First-principles data

| Compound | System | Functional | Shortest edge of the pseudocubic cell [Å] | Middle edge of the pseudocubic cell [Å] | Longest edge of the pseudocubic cell [Å] |
|---|---|---|---|---|---|
| ZrO2 with the monoclinic P21/c structure and 12.5% cationic substitution by Ce | 0 GPa, Zr28Ce4O64 quasirandom supercell, single configuration | r²SCAN+rVV10 | 5.206 | 5.225 | 5.391 |